Calculated properties

We ran ωB97M-V/SMD//B3LYP-D4 on the aqueous oxidation of the Si-Si bond of Si(GeH3)(SiH3)(OH)-SiH3 (a cluster model of SiGe) by peracetic acid (explicit solvation by 3 extra waters, 1 molar etchant, oxidation in more than one elementary step) (remark: this method missed its lab check) and found that its in vacuo electronic energy contribution to the free energy of activation at 25 °C is 70.6 kJ mol⁻¹, its continuum solvation contribution to ΔG‡ at 25 °C is -28.0 kJ mol⁻¹, its zero-point energy contribution to the Gibbs free energy of activation at 25 °C is -2.8 kJ mol⁻¹, its thermal enthalpy term ΔH‡_therm of the Gibbs energy of activation at 25 °C is 2.2 kJ mol⁻¹ and its −TΔS contribution to ΔG‡ at 25 °C is 50.4 kJ mol⁻¹. When [NbOF₄(H₂O)]- in aqueous media (distorted octahedral structure, 2S + 1 = 1) is calculated with ωB97M-V/SMD//B3LYP-D4 with no outer waters, the orbital energy of the HOMO is -11.468 eV, the energy of the lowest unoccupied molecular orbital (which may be diffuse) is 0.815 eV, the Gibbs energy of solvation in a continuum solvent is -273.9 kJ mol⁻¹ and the electric dipole moment with respect to the center of mass is 7.27 D.